Calculated properties

Formula & Symmetry & System & Functional & Work function Φ [eV] \\
\hline
Zr3PdAu2Zn3 & P-62m & (10-10) surface, 19.3 Å film & HISS & 4.19 \\
CaIrGaAl & R3m & (11-20) surface, 17.1 Å film & vdW-DF-cx & 3.71 \\
AlIr$_2$HfSr (100) & I$\bar{4}$m2 & 4.2 Å film & r2SCAN & 3.26 \\
SrLa2 & P-3m1 & (10-11) surface, 18.6 Å film & HSE06 & 2.63 \\
Sc$_3$Ga$_4$Ge$_2$ (10-10) & #189 & 11.9 Å film & HSE06 & 3.49 \\
ZrAuZn$_2$ & - & slab model of the (110) surface, about 9 Å thick, with Cd for the outermost Zn & PBEsol & 4.07 \\
Ca$_2$CuFeO$_3$S (100) & #129 & 9.4 Å film & r2SCAN & 3.52 \\
ZrRuIn (001) & #63 & 11.0 Å film & HSE06 & 3.92 \\
CrRuIrGa & - & slab model of the (110) surface, about 10 Å thick, with Mo for the outermost Cr & r2SCAN & 4.84 \\
Fe$_4$Co$_3$ & - & slab model of the (001) surface, about 10 Å thick ({100} on the underlying cubic axes), with Cr for the outermost Fe & MS-B86bl & 4.02 \\
MoFeRhNi & I-4m2 & (100) surface, 7.3 Å film & PBEsol & 4.70 \\
CaCu$_2$Al (10-10) & #194 & 7.3 Å film & N12 & 2.84 \\
Co$_3$Ag$_2$Cu$_2$ (100) & #107 & 4.0 Å film & HSE06 & 3.96 \\
Pt$_2$NiZn (100) & #139 & 7.8 Å film & HSE06 & 4.69 \\
Mg$_3$La$_2$Zn$_3$ (11-20) & #160 & 5.0 Å film & SG4 & 3.35 \\
HfTi3C2As2 & P3m1 & (11-20) surface, 8.0 Å film & PBEsol & 4.04 \\